Simulation summary

With r2SCAN + SOC + Boltzmann transport with a constant mean free path, we obtain for Zr2Ni3Si4 (Cmce) (r2SCAN-relaxed structure, a < c < b) (remark: not checked against measurements) a relative resistivity change in a transverse magnetic field (orbital effect, averaged over three axes, B times mean free path of 100 T nm) of 1.9 %, a relative resistivity change in a transverse magnetic field (orbital effect, averaged over three axes, B times mean free path of 1000 T nm) of 53 %, a three-axis-averaged longitudinal orbital magnetoresistance at Bλ = 100 T·nm of 0.72 % and a three-axis-averaged longitudinal orbital magnetoresistance at Bλ = 1000 T·nm of 17 %.
With r2SCAN + Boltzmann transport with a constant mean free path, we obtain for YIr3 (R-3m) (relaxed using the r2SCAN functional) (remark: not checked against measurements) a relative resistivity change in a transverse magnetic field (orbital effect, averaged over three axes, B times mean free path of 100 T nm) of 3.3 %, a relative resistivity change in a transverse magnetic field (orbital effect, averaged over three axes, B times mean free path of 1000 T nm) of 71 %, a three-axis-averaged longitudinal orbital magnetoresistance at Bλ = 100 T·nm of 1.6 % and a three-axis-averaged longitudinal orbital magnetoresistance at Bλ = 1000 T·nm of 24 %.
Calculations on Lu3NiGa5 (P-62m) (r2SCAN structure) with r2SCAN + SOC + Boltzmann transport with a constant mean free path (remark: not checked against measurements) yield a relative resistivity change in a transverse magnetic field (orbital effect, averaged over three axes, B times mean free path of 100 T nm) of 2.3 %, a relative resistivity change in a transverse magnetic field (orbital effect, averaged over three axes, B times mean free path of 1000 T nm) of 68 %, a three-axis-averaged longitudinal orbital magnetoresistance at Bλ = 100 T·nm of 0.86 % and a three-axis-averaged longitudinal orbital magnetoresistance at Bλ = 1000 T·nm of 17 %.
With LAK + Boltzmann transport with a constant mean free path, we obtain for Pd2Sn (Pnma) (structure optimized with r2SCAN, axes chosen so that c > a > b) (remark: not checked against measurements) a relative resistivity change in a transverse magnetic field (orbital effect, averaged over three axes, B times mean free path of 100 T nm) of 2.1 %, a relative resistivity change in a transverse magnetic field (orbital effect, averaged over three axes, B times mean free path of 1000 T nm) of 38 %, a three-axis-averaged longitudinal orbital magnetoresistance at Bλ = 100 T·nm of 1.5 % and a three-axis-averaged longitudinal orbital magnetoresistance at Bλ = 1000 T·nm of 26 %.
With HSE06 + Boltzmann transport with a constant mean free path, we obtain for BaPd2Sb2 (I4/mmm) (relaxed using the r2SCAN functional) (remark: not checked against measurements; without dispersion, so weakly bound layers or chains may lie too far apart) a relative resistivity change in a transverse magnetic field (orbital effect, averaged over three axes, B times mean free path of 100 T nm) of 0.74 %, a relative resistivity change in a transverse magnetic field (orbital effect, averaged over three axes, B times mean free path of 1000 T nm) of 24 %, a three-axis-averaged longitudinal orbital magnetoresistance at Bλ = 100 T·nm of 0.18 % and a three-axis-averaged longitudinal orbital magnetoresistance at Bλ = 1000 T·nm of 7.4 %.
With r2SCAN + SOC + Boltzmann transport with a constant mean free path, we obtain for Ba2Nb5O9 (P4/mmm) (r2SCAN structure) (remark: not checked against measurements) a relative resistivity change in a transverse magnetic field (orbital effect, averaged over three axes, B times mean free path of 100 T nm) of 0.69 %, a relative resistivity change in a transverse magnetic field (orbital effect, averaged over three axes, B times mean free path of 1000 T nm) of 49 %, a three-axis-averaged longitudinal orbital magnetoresistance at Bλ = 100 T·nm of 0.036 % and a three-axis-averaged longitudinal orbital magnetoresistance at Bλ = 1000 T·nm of 0.45 %.
Calculations on LiYGa4 (P-6m2) (r2SCAN structure) with r2SCAN + Boltzmann transport with a constant mean free path (remark: not checked against measurements) yield a relative resistivity change in a transverse magnetic field (orbital effect, averaged over three axes, B times mean free path of 100 T nm) of 2.6 %, a relative resistivity change in a transverse magnetic field (orbital effect, averaged over three axes, B times mean free path of 1000 T nm) of 150 %, a three-axis-averaged longitudinal orbital magnetoresistance at Bλ = 100 T·nm of 0.27 % and a three-axis-averaged longitudinal orbital magnetoresistance at Bλ = 1000 T·nm of 5.6 %.
Calculations on Mg2Au (Pnma) (structure optimized with r2SCAN, axes chosen so that c > a > b) with LAK + Boltzmann transport with a constant mean free path (remark: not checked against measurements) yield a relative resistivity change in a transverse magnetic field (orbital effect, averaged over three axes, B times mean free path of 100 T nm) of 4.0 %, a relative resistivity change in a transverse magnetic field (orbital effect, averaged over three axes, B times mean free path of 1000 T nm) of 66 %, a three-axis-averaged longitudinal orbital magnetoresistance at Bλ = 100 T·nm of 2.3 % and a three-axis-averaged longitudinal orbital magnetoresistance at Bλ = 1000 T·nm of 33 %.
With r2SCAN + Boltzmann transport with a constant mean free path, we obtain for La2CuGe6 (Amm2) (structure optimized with r2SCAN, axes chosen so that c > a > b) (remark: not checked against measurements) a relative resistivity change in a transverse magnetic field (orbital effect, averaged over three axes, B times mean free path of 100 T nm) of 3.8 %, a relative resistivity change in a transverse magnetic field (orbital effect, averaged over three axes, B times mean free path of 1000 T nm) of 95 %, a three-axis-averaged longitudinal orbital magnetoresistance at Bλ = 100 T·nm of 1.5 % and a three-axis-averaged longitudinal orbital magnetoresistance at Bλ = 1000 T·nm of 19 %.
Calculations on NbRh (P2/m) (structure optimized with r2SCAN, axes chosen so that c > a > b) with r2SCAN + SOC + Boltzmann transport with a constant mean free path (remark: not checked against measurements; the lattice has imaginary phonons at 295 K in one or more functionals) yield a relative resistivity change in a transverse magnetic field (orbital effect, averaged over three axes, B times mean free path of 100 T nm) of 1.8 %, a relative resistivity change in a transverse magnetic field (orbital effect, averaged over three axes, B times mean free path of 1000 T nm) of 47 %, a three-axis-averaged longitudinal orbital magnetoresistance at Bλ = 100 T·nm of 0.63 % and a three-axis-averaged longitudinal orbital magnetoresistance at Bλ = 1000 T·nm of 15 %.
Calculations on La6Ge3I5 (C2/m) (r2SCAN structure, axes b < c < a) with r2SCAN + Boltzmann transport with a constant mean free path (remark: not checked against measurements; without dispersion, so weakly bound layers or chains may lie too far apart) yield a relative resistivity change in a transverse magnetic field (orbital effect, averaged over three axes, B times mean free path of 100 T nm) of 2.9 %, a relative resistivity change in a transverse magnetic field (orbital effect, averaged over three axes, B times mean free path of 1000 T nm) of 75 %, a three-axis-averaged longitudinal orbital magnetoresistance at Bλ = 100 T·nm of 0.99 % and a three-axis-averaged longitudinal orbital magnetoresistance at Bλ = 1000 T·nm of 13 %.
With r2SCAN + SOC + Boltzmann transport with a constant mean free path, we obtain for CaRh2Ge2 (I4/mmm) (relaxed using the r2SCAN functional) (remark: not checked against measurements) a relative resistivity change in a transverse magnetic field (orbital effect, averaged over three axes, B times mean free path of 100 T nm) of 0.49 %, a relative resistivity change in a transverse magnetic field (orbital effect, averaged over three axes, B times mean free path of 1000 T nm) of 14 %, a three-axis-averaged longitudinal orbital magnetoresistance at Bλ = 100 T·nm of 0.14 % and a three-axis-averaged longitudinal orbital magnetoresistance at Bλ = 1000 T·nm of 6.3 %.
With r2SCAN + Boltzmann transport with a constant mean free path, we obtain for RhPb (P6/mmm) (relaxed using the r2SCAN functional) (remark: not checked against measurements) a relative resistivity change in a transverse magnetic field (orbital effect, averaged over three axes, B times mean free path of 100 T nm) of 0.71 %, a relative resistivity change in a transverse magnetic field (orbital effect, averaged over three axes, B times mean free path of 1000 T nm) of 23 %, a three-axis-averaged longitudinal orbital magnetoresistance at Bλ = 100 T·nm of 0.36 % and a three-axis-averaged longitudinal orbital magnetoresistance at Bλ = 1000 T·nm of 11 %.
Calculations on Zr2Al (I4/mcm) (relaxed using the r2SCAN functional) with PBEsol + Boltzmann transport with a constant mean free path (remark: not checked against measurements) yield a relative resistivity change in a transverse magnetic field (orbital effect, averaged over three axes, B times mean free path of 100 T nm) of 3.0 %, a relative resistivity change in a transverse magnetic field (orbital effect, averaged over three axes, B times mean free path of 1000 T nm) of 65 %, a three-axis-averaged longitudinal orbital magnetoresistance at Bλ = 100 T·nm of 1.7 % and a three-axis-averaged longitudinal orbital magnetoresistance at Bλ = 1000 T·nm of 22 %.
Calculations on IrIn3 (P42/mnm) (r2SCAN structure) with LAK + Boltzmann transport with a constant mean free path (remark: not checked against measurements) yield a relative resistivity change in a transverse magnetic field (orbital effect, averaged over three axes, B times mean free path of 100 T nm) of 3.2 %, a relative resistivity change in a transverse magnetic field (orbital effect, averaged over three axes, B times mean free path of 1000 T nm) of 110 %, a three-axis-averaged longitudinal orbital magnetoresistance at Bλ = 100 T·nm of 2.2 % and a three-axis-averaged longitudinal orbital magnetoresistance at Bλ = 1000 T·nm of 44 %.
With HSE06 + Boltzmann transport with a constant mean free path, we obtain for Pt3Ge2 (Cmcm) (r2SCAN-relaxed structure, a < c < b) (remark: not checked against measurements) a relative resistivity change in a transverse magnetic field (orbital effect, averaged over three axes, B times mean free path of 100 T nm) of 1.6 %, a relative resistivity change in a transverse magnetic field (orbital effect, averaged over three axes, B times mean free path of 1000 T nm) of 39 %, a three-axis-averaged longitudinal orbital magnetoresistance at Bλ = 100 T·nm of 1.1 % and a three-axis-averaged longitudinal orbital magnetoresistance at Bλ = 1000 T·nm of 23 %.
Calculations on L12 Pt3Zn (Pm-3m) (r2SCAN structure) with HSE06 + Boltzmann transport with a constant mean free path (remark: not checked against measurements) yield a relative resistivity change in a transverse magnetic field (orbital effect, averaged over three axes, B times mean free path of 100 T nm) of 0.80 %, a relative resistivity change in a transverse magnetic field (orbital effect, averaged over three axes, B times mean free path of 1000 T nm) of 30 %, a three-axis-averaged longitudinal orbital magnetoresistance at Bλ = 100 T·nm of 0.28 % and a three-axis-averaged longitudinal orbital magnetoresistance at Bλ = 1000 T·nm of 8.3 %.
With PBEsol + Boltzmann transport with a constant mean free path, we obtain for NiPdTe (Pnma) (crystal structure from r²SCAN, cell edges b, c, a in order of increasing length) (remark: not checked against measurements) a relative resistivity change in a transverse magnetic field (orbital effect, averaged over three axes, B times mean free path of 100 T nm) of 2.4 %, a relative resistivity change in a transverse magnetic field (orbital effect, averaged over three axes, B times mean free path of 1000 T nm) of 50 %, a three-axis-averaged longitudinal orbital magnetoresistance at Bλ = 100 T·nm of 1.7 % and a three-axis-averaged longitudinal orbital magnetoresistance at Bλ = 1000 T·nm of 29 %.
With PBEsol + Boltzmann transport with a constant mean free path, we obtain for LuB12 (Fm-3m) (r2SCAN structure) (remark: not checked against measurements) a relative resistivity change in a transverse magnetic field (orbital effect, averaged over three axes, B times mean free path of 100 T nm) of 0.33 %, a relative resistivity change in a transverse magnetic field (orbital effect, averaged over three axes, B times mean free path of 1000 T nm) of 14 %, a three-axis-averaged longitudinal orbital magnetoresistance at Bλ = 100 T·nm of 0.15 % and a three-axis-averaged longitudinal orbital magnetoresistance at Bλ = 1000 T·nm of 5.2 %.
Calculations on Au3Cd (Pm-3m) (relaxed using the r2SCAN functional) with PBEsol + Boltzmann transport with a constant mean free path (remark: not checked against measurements) yield a relative resistivity change in a transverse magnetic field (orbital effect, averaged over three axes, B times mean free path of 100 T nm) of 2.3 %, a relative resistivity change in a transverse magnetic field (orbital effect, averaged over three axes, B times mean free path of 1000 T nm) of 41 %, a three-axis-averaged longitudinal orbital magnetoresistance at Bλ = 100 T·nm of 1.2 % and a three-axis-averaged longitudinal orbital magnetoresistance at Bλ = 1000 T·nm of 17 %.
With r2SCAN + Boltzmann transport with a constant mean free path, we obtain for Bi2Ir2O7 (Fd-3m) (relaxed using the r2SCAN functional) (remark: not checked against measurements) a relative resistivity change in a transverse magnetic field (orbital effect, averaged over three axes, B times mean free path of 100 T nm) of 1.5 %, a relative resistivity change in a transverse magnetic field (orbital effect, averaged over three axes, B times mean free path of 1000 T nm) of 20 %, a three-axis-averaged longitudinal orbital magnetoresistance at Bλ = 100 T·nm of 0.38 % and a three-axis-averaged longitudinal orbital magnetoresistance at Bλ = 1000 T·nm of 8.4 %.
Calculations on SrPt2As2 (P4/nmm) (relaxed using the r2SCAN functional) with LAK + Boltzmann transport with a constant mean free path (remark: not checked against measurements) yield a relative resistivity change in a transverse magnetic field (orbital effect, averaged over three axes, B times mean free path of 100 T nm) of 2.5 %, a relative resistivity change in a transverse magnetic field (orbital effect, averaged over three axes, B times mean free path of 1000 T nm) of 55 %, a three-axis-averaged longitudinal orbital magnetoresistance at Bλ = 100 T·nm of 1.4 % and a three-axis-averaged longitudinal orbital magnetoresistance at Bλ = 1000 T·nm of 19 %.
Calculations on La5Pb3As (P6_3/mcm) (relaxed using the r2SCAN functional) with r2SCAN + SOC + Boltzmann transport with a constant mean free path (remark: not checked against measurements; its Fermi surface is small, so slight doping could change this greatly) yield a relative resistivity change in a transverse magnetic field (orbital effect, averaged over three axes, B times mean free path of 100 T nm) of 6.6 %, a relative resistivity change in a transverse magnetic field (orbital effect, averaged over three axes, B times mean free path of 1000 T nm) of 200 %, a three-axis-averaged longitudinal orbital magnetoresistance at Bλ = 100 T·nm of 1.4 % and a three-axis-averaged longitudinal orbital magnetoresistance at Bλ = 1000 T·nm of 16 %.
Calculations on Al3Ir (P6_3/mmc) (relaxed using the r2SCAN functional) with r2SCAN + Boltzmann transport with a constant mean free path (remark: not checked against measurements) yield a relative resistivity change in a transverse magnetic field (orbital effect, averaged over three axes, B times mean free path of 100 T nm) of 0.40 %, a relative resistivity change in a transverse magnetic field (orbital effect, averaged over three axes, B times mean free path of 1000 T nm) of 24 %, a three-axis-averaged longitudinal orbital magnetoresistance at Bλ = 100 T·nm of 0.082 % and a three-axis-averaged longitudinal orbital magnetoresistance at Bλ = 1000 T·nm of 3.1 %.